Calculated properties

When Cs2PbCl2At2 (space group I4/mmm) (at 3 GPa) is calculated with LDA (remark: without LO-TO splitting), the highest zone-center phonon is 200 cm⁻¹.
We ran PBEsol on Ag2HgSnSTe3 (space group Cm) (pressurized to 2 GPa) (remark: without LO-TO splitting) and found that its highest zone-center phonon is 305 cm⁻¹.